Calculated properties

When the (010) surface of Cs3NaPb4 in Cmcm (ending in Cs over 2 Pb) is calculated with DFT-r2SCAN, the Cs surface-atom displacement along the outward normal, referenced to the slab center is -1.34 Å.

When tetragonal Cu$_{4}$Ti$_{2}$Sc(1 0 1) surface in I4/mmm (top layer Cu, then Ti) is calculated with DFT-r2SCAN, the Cu surface-atom displacement along the outward normal, referenced to the slab center is -0.12 Å.

We ran DFT-r2SCAN on monoclinic TeOF$_{2}$(0 0 1) surface in P2$_{1}$ (top layer F, then Te) and found that its F surface-atom displacement along the outward normal, referenced to the slab center is 0.06 Å.

When monoclinic MgCaSi$_{2}$O$_{6}$(0 1 0) surface in C2/c (top layer Mg, then 2 O) is calculated with DFT-r2SCAN, the Mg surface-atom displacement along the outward normal, referenced to the slab center is -0.92 Å.

When the (101) surface of BaPdAuIn2 in P4/nmm (ending in Au over In) is calculated with DFT-r2SCAN, the Au surface-atom displacement along the outward normal, referenced to the slab center is -0.33 Å.

We ran DFT-r2SCAN on the (110) surface of AgSc(SO4)2 in C2/m (ending in O over S and O) and found that its O surface-atom displacement along the outward normal, referenced to the slab center is -0.09 Å.

When orthorhombic Sn$_{3}$CaBa(1 1 0) surface in Cmce (top layer Sn, then Sn) is calculated with DFT-r2SCAN, the Sn surface-atom displacement along the outward normal, referenced to the slab center is -0.14 Å.

When the (31-1) surface of Sr2Ge3O8 in C2/m (ending in O over O and Ge) is calculated with DFT-r2SCAN, the O surface-atom displacement along the outward normal, referenced to the slab center is -0.04 Å.

We ran DFT-r2SCAN on tetragonal PdCaBN(0 0 1) surface in P4/nmm (top layer CaN, then B) and found that its Ca surface-atom displacement along the outward normal, referenced to the slab center is -0.04 Å and its N surface-atom displacement along the outward normal, referenced to the slab center is 0.01 Å.

We ran DFT-r2SCAN on cubic Zn$_{2}$Ge$_{3}$O$_{8}$(1 0 0) surface in P4$_{3}$32 (top layer half a plane of Zn, then Ge$_{3}$O$_{8}$, 2 Zn, Ge$_{3}$O$_{8}$, 2 Zn, Ge$_{3}$O$_{8}$ and 2 Zn) and found that its Zn surface-atom displacement along the outward normal, referenced to the slab center is -0.31 Å.

We ran r²SCAN+rVV10 on rhombohedral Al$_{3}$Ba$_{3}$P$_{5}$(0001) surface in R$\bar{3}$c (top layer 3 Ba, then 3 P) and found that its Ba surface-atom displacement along the outward normal, referenced to the slab center is -0.37 Å.

We ran DFT-r2SCAN on tetragonal NiZr$_{4}$P(1 0 1) surface in P4/mcc (top layer 2 Zr, then NiP) and found that its Zr surface-atom displacement along the outward normal, referenced to the slab center is -0.15 Å.